cubic boron arsenide [F-43m], Al$_{\mathrm{i}}$ defect; HSE06 hybrid DFT; shortest Al–B bond length, q = +2: 2.12 Å; shortest Al–B bond length, q = 0: 2.09 Å